Calculated properties

According to r2SCAN with HSE06 band edges + a polaron self-interaction correction, the point defect B_Zr in ordered Hf0.5Zr0.5O2 (space group Cmmm) (remark: the host's gap may be too narrow; the carriers probably lie mostly on the host's atoms; this method missed its lab check) has a (0/+3) CTL above the VBM of 0.89 eV, a (0/+3) CTL below the CBM of 4.41 eV, a (-1/0) CTL above the VBM of 1.02 eV and a (-1/0) CTL below the CBM of 4.27 eV.

According to ωB97M-V//ωB97X-D3(BJ), gaseous CH3SO2 (remark: not checked against measurements) has an IE_ad of 8.74 eV.

According to r2SCAN ΔSCF, the P_N–V_N pair in α-GaN (charge +3, atom: P with 4 Ga at 2.17 to 2.25 Å, part of the defect) (remark: such values missed their lab check, which had only other elements) has a P 2p core-level shift with respect to P_Ga in the +2 charge state of -4.67 eV, an initial-state P 2p binding-energy shift with respect to the P_Ga defect with charge +2 of -4.07 eV and a core-hole screening contribution to the P 2p binding-energy shift with respect to substitutional P_Ga with charge +2 of -0.60 eV.

According to r²SCAN, an In atom (neighbours O at 2.02, 2.16, 2.20 and 2.38 Å; nearest metal In at 3.11 Å; 2.03 Å from the defect) with the most spin in its sphere at an O vacancy (charge +1; the missing O was bonded to 3 In and 1 Zn; nearest metals In at 1.6 Å, In at 2.0 Å, In at 2.8 Å, Zn at 2.8 Å and Zn at 3.3 Å) in reduced-density amorphous InGaZnO4 (ρ = 5.24 g cm⁻³) (remark: a learned potential made the glass; this form is never the stable one in HSE06) has a s-orbital spin population in the atom's PAW sphere of 0.062 electrons, a p-orbital spin population in the atom's PAW sphere of 0.059 electrons and a d-orbital spin population in the atom's PAW sphere of 0.008 electrons.

According to HSE06 on r2SCAN geometries, an In atom (neighbours O at 2.07, 2.08 and 2.09 Å; nearest metal In at 3.20 Å; 1.69 Å from the defect) with the most spin in its sphere at an O vacancy (charge +1; the missing O was bonded to 3 In; nearest metals In at 1.7 Å, In at 2.1 Å, In at 2.7 Å, In at 3.0 Å and In at 3.5 Å) in In-Ga-Zn oxide (amorphous, 10:1:1 metal atomic ratio) (remark: a learned potential made the glass; the structure isn't a minimum in HSE06; this form is never the stable one in HSE06) has a s-orbital spin population in the atom's PAW sphere of 0.109 electrons, a p-orbital spin population in the atom's PAW sphere of 0.086 electrons and a d-orbital spin population in the atom's PAW sphere of 0.007 electrons.

At the r2SCAN+rVV10//rev-vdW-DF2 level, the O-transfer step from adsorbed COOH to the Rh(111) surface, COOH* → COH* + O* (remark: not checked against measurements; the slab's lower magnetic state isn't used) shows an energy of reaction with all species adsorbed separately of -0.14 eV.

According to B2GP-PLYP-D3(BJ)//ωB97X-D3(BJ), the gas-phase DEA reaction SiH2FCl + e⁻ → SiHFCl + H⁻ (remark: not checked against measurements) has an Eth (thermochemical, 0 K) of 3.39 eV.

According to r²SCAN, the point defect Hg_Si in 4H-SiC (h configuration on the Si sublattice, M(q = 0) = 2 μ_B, M(q = -1) = 1 μ_B) (remark: this method missed its lab check) has a (-1/0) CTL above the VBM of 0.79 eV and a (-1/0) CTL below the CBM of 1.82 eV.